First-principles data

At the r²SCAN level, an O atom (bonded to 1 In, 1 Ga and 1 Zn at 1.82 to 2.12 Å) in a-InGaZnO (In:Ga:Zn = 1:4:1) (non-defective cell, melt-quench realization 6) (remark: such values missed their lab check; a learned potential made the glass; the sign means little, as η is near 1) shows an electric quadrupole coupling constant C_Q of the O-17 nucleus of -4.36 MHz and an electric-field-gradient (EFG) asymmetry η of 0.91.
According to r²SCAN, an O atom (bonded to 3 Ga; 3.27 Å from the defect) at interstitial H (charge -1; as H on metal; nearest metals Ga at 1.6 Å, Ga at 2.0 Å, Ga at 3.1 Å, Ga at 3.6 Å and Ga at 3.6 Å) in Ga$_{2}$O$_{3}$ in the amorphous phase (remark: not checked against measurements; a learned potential made the glass; usually not the lowest form at this charge; without the cell's charged background, about 0.2 eV higher per unit of positive charge; with the core hole its sign may differ) has an O 1s BE shift (initial state only) vs. mean O BE of the defect-free film of 0.63 eV and an initial-state O 1s core-level binding energy shift relative to the same atom in the defect-free structure of 0.04 eV.
At the rev-vdW-DF2 level, the elementary step AlHCl* → AlH* + Cl* on D0₂₃-type ZrAl$_{3}$(110) with Al termination (remark: this method missed its lab check) shows a transition-state energy relative to the adsorbed reactant of 0.22 eV.
According to harmonic transition-state theory on RPBE//rev-vdW-DF2, MoF$_{5}$(ads) → MoF$_{4}$(ads) + F(ads) on Mo(110) at a F precoverage of 10.7 nm⁻² (surface cell area 1.12 nm²) (remark: the layer has a lower arrangement that the search missed; the layer rearranges into a higher form than its reference, and a lower one may exist; may be too fast, as any rise to the separated fragments isn't counted) has a common logarithm of the reaction probability per surface collision from the gas phase at 300 °C, layer blocking not included of -3.0.
At the r²SCAN on HSE06 geometries level, vanadium replacing Ge in rutile germanium(IV) oxide (charge 0, spin 1/2, about D2h symmetry, nucleus: V with 6 O at 1.91 to 1.92 Å, part of the defect and with the most spin) (remark: transition-metal guests' couplings missed their lab check; the orbital term is left out, and may be large) shows an isotropic ⁵¹V hyperfine coupling constant of -78.4 MHz and a dipolar ⁵¹V hyperfine coupling T (A∥ = a$_{iso}$ + 2T) of -98.8 MHz.
According to r²SCAN+rVV10, a slab model of the orthorhombic Pca21 HfO$_{2}$ (010) surface (free-standing, 6 cation layers) (polar axis c, 2×1 cell, bare, 2 Y for Hf and 1 O vacancy per 53 Å² cell, dopants in the middle layers) (remark: not checked against measurements; includes the doped film's leaving its phase; the k-mesh can miss a band edge) has an ionization energy of the face with the higher pre-doping vacuum level of 7.85 eV, a surface ionization energy, face with the lower undoped-film vacuum level of 8.20 eV, an electron affinity on the side that had the higher vacuum level in the undoped film of 3.91 eV, an electron affinity on the side that had the lower vacuum level in the undoped film of 4.26 eV and a computed bandgap (counting any surface states) of 3.94 eV.
At the HSE06 level, a C vacancy near the interface of SiO2 on 4H-SiC(1-100) (0.2 Å into the 4H-SiC from interface 2, at a site bonded to 1 O + 3 Si) (remark: one site in one model; the defect moves or rebonds away from this site; this method missed its lab check) shows an isotropic hyperfine constant a$_{iso}$ for C$\bar{1}$3 on the atom carrying the most spin, charge state +1 of 79.4 MHz.
At the RPBE//rev-vdW-DF2 level, Co(CH$_{2}$CHCH$_{2}$)(CO)$_{3}$* on Co(0001) (remark: the same calculation in rev-vdW-DF2 missed its lab check; a ligand is bound by another atom than usual) shows an adsorption energy E$_{ads}$ (negative = bound) of -0.22 eV.
According to LC-ωPBE-D3(BJ)/SMD//B3LYP-D4, Ge–Si bond cleavage in GeH$_{2}$F-SiH$_{3}$ (a cluster model of SiGe) by HF in aqueous solution (extra explicit H2O: 3, etchant: 1 mol/L, pathway: direct, no adduct) (remark: this method missed its lab check; the change with temperature is unreliable; ωB97M-V's barriers for Ge and SiGe are far above those from measured etch rates) has a log10 of the Eyring rate constant per bond (s⁻¹) at 80 °C and 1 M etchant of -13.4.
According to r²SCAN molecular dynamics, the recoil ejection of Si from the surface of rearranged form of amorphous Si3N4 with NH2 and NH, then modified (added HF: 3.4 per nm²) (kick along the outward normal to the Si atom and not to its ligands, which has 3 Si-N and 1 Si-F bonds to the surface or its ligands and lies 2.02 Å below the highest atom, 1.16 nm² cell at 0 K, one trajectory after a recoil of 19.0 eV) (remark: a learned potential made the glass) has a θ of ejected SiF (from the normal, on clearing the surface) of 28 deg, a surface-parallel component of the SiF translational energy at escape of 0.31 eV, a rotation-vibration kinetic energy of the SiF fragment as it breaks free of the surface of 0.33 eV, a kinetic energy in the slab upon escape of the SiF species of 2.74 eV and a maximum substrate atom displacement at the moment of SiF escape of 1.49 Å.
According to rev-vdW-DF2, atomic H adsorbed on Al-terminated γ-TiAl(110) precovered with 17.5 Al per nm² (surface cell area 1.37 nm²) has a shortest H-Al distance (adsorbate H, surface Al) of 1.82 Å.
At the r²SCAN+rVV10 level, the ligand transfer O* + SOF2 → O-SOF* + F*, which hands F to a top Zn atom (originally bonded to 3 O) on clean wurtzite ZnO(10$\bar{1}$0) surface (1.34 nm² surface cell) shows a zero-point correction to the activation barrier from the adsorbed state of -0.02 eV, a zero-point energy correction to the transition-state energy, relative to the separated reactants of 0.01 eV, a zero-point energy correction to the pre-reaction adsorption energy of 0.03 eV and a ZPVE correction to ΔE$_{rxn}$ (product relative to separated reactants) of 0.02 eV.